Simulation summary

We ran DSH on Au2ZnSiSe2S2 (No. 5) (at the lattice parameters of Ag2ZnSiSe2S2) and found that its computed Eg is 2.0 eV. We ran optB88-vdW on GaInNAs (No. 31) (remark: doubtful: it includes the strain energy of another functional's geometry) and found that its ΔHf is -0.2 eV atom⁻¹. We ran AM05 on Hf3Ti3Fe4Ni2 (No. 139) and found that its density of states N(E) averaged over approximately EF ± 0.4 eV is 0.858 states/eV per atom. When CsKHgTe (No. 216) is calculated with PET-OMat-S (machine-learned potential), the lowest q = 0 optical phonon frequency ν_opt (minus sign if imaginary) is 29.05 cm⁻¹. When BeCdSe2 (Pna21) is calculated with B3LYP, the computed Eg is 3.2 eV. We ran r2SCAN on Cd3SnSe4 (Pm-3m) and found that its density ρ is 6.705 g/cc, its mean nearest-neighbour distance is 2.880 Å, its a is 5.761 Å, its avg. distance from Cd to its 6 NNs is 2.880 Å and its avg. distance from Sn to its 6 NNs is 2.880 Å. When Nb8Ni3Ru (No. 12) (-3% equibiaxial strain in (001)) is calculated with optB88-vdW, the density of states N(E) averaged over approximately EF ± 0.4 eV is 1.001 states/eV per atom. We ran HSE06 on NbZr3CN3 (Pmm2) and found that its volume is 12 Å³/atom.